trigonal Al$_6$CuNi$_3$ [P3m1]
functional: DFT-r2SCAN
ρ: 4.86 g/cm^3
energy relative to competing phases: -7 meV atom⁻¹
cohesive energy: 4.50 eV/atom
density of states at the Fermi energy: 0.21 per eV per atom

BaGe [P212121]
functional: DFT-r2SCAN
ρ: 5.35 g/cm^3
energy relative to competing phases: 51 meV atom⁻¹
cohesive energy: 3.62 eV/atom

AcPtPb [P-62m]
functional: DFT-r2SCAN
ρ: 12.98 g/cm^3
energy relative to competing phases: -42 meV atom⁻¹
cohesive energy: 4.97 eV/atom
density of states at the Fermi energy: 0.37 per eV per atom

K2Ba3Bi3 [P63/mcm]
functional: r2SCAN+rVV10
ρ: 5.33 g/cm^3
energy relative to competing phases: 66 meV atom⁻¹
cohesive energy: 2.94 eV/atom
density of states at the Fermi energy: 0.75 per eV per atom

monoclinic Ti$_3$Se$_2$S$_2$ [C2/m]
functional: DFT-r2SCAN
ρ: 4.59 g/cm^3
energy relative to competing phases: 36 meV atom⁻¹
cohesive energy: 5.07 eV/atom
density of states at the Fermi energy: 0.46 per eV per atom

Ru4Pt3 [R-3m]
functional: DFT-r2SCAN
ρ: 16.36 g/cm^3
energy relative to competing phases: 52 meV atom⁻¹
cohesive energy: 6.01 eV/atom
density of states at the Fermi energy: 1.25 per eV per atom

Ca9W2O9 [P4/nmm]
functional: DFT-r2SCAN
ρ: 5.20 g/cm^3
energy relative to competing phases: 58 meV atom⁻¹
cohesive energy: 5.85 eV/atom

CdZn3O4 [I-42m]
functional: r2SCAN+rVV10
ρ: 6.09 g/cm^3
energy relative to competing phases: 49 meV atom⁻¹
cohesive energy: 3.73 eV/atom

rhombohedral Zr$_2$Y$_6$NaN$_9$ [R3m]
functional: DFT-r2SCAN
ρ: 5.62 g/cm^3
cohesive energy: 6.26 eV/atom

trigonal In$_3$Zn$_4$Mg$_6$Te$_{14}$ [P$\bar{3}$m1]
functional: rev-vdW-DF2
ρ: 4.94 g/cm^3
energy relative to competing phases: 49 meV atom⁻¹
density of states at the Fermi energy: 0.19 per eV per atom

NiPd2GeSi2 [Pnma], no spin
functional: DFT-r2SCAN
ρ: 7.75 g/cm^3
cohesive energy: 4.77 eV/atom
density of states at the Fermi energy: 0.263 per eV per atom

trigonal Al$_3$Y$_8$N$_6$ [P$\bar{3}$m1]
functional: DFT-r2SCAN
ρ: 5.12 g/cm^3
energy relative to competing phases: 74 meV atom⁻¹
cohesive energy: 5.74 eV/atom
density of states at the Fermi energy: 0.15 per eV per atom

orthorhombic W$_2$Bi$_2$O$_9$ [Pbcn]
functional: DFT-r2SCAN
ρ: 8.73 g/cm^3
energy relative to competing phases: -4 meV atom⁻¹
cohesive energy: 5.54 eV/atom

rhombohedral IrLu$_3$Ba$_3$O$_9$ [R3]
functional: DFT-r2SCAN
ρ: 8.63 g/cm^3
cohesive energy: 6.27 eV/atom

wurtzite GaN
functional: DFT-r2SCAN
ρ: 6.11 g/cm^3
energy relative to competing phases: -646 meV atom⁻¹
cohesive energy: 4.47 eV/atom
observed: density = 6.15 g/cm³ (298 K), cohesive energy = 204.7 kcal/mol (298 K)

monoclinic Pd$_{13}$Fe [C2/m]
functional: DFT-r2SCAN
ρ: 11.22 g/cm^3
energy relative to competing phases: 100 meV atom⁻¹
cohesive energy: 4.10 eV/atom
density of states at the Fermi energy: 1.00 per eV per atom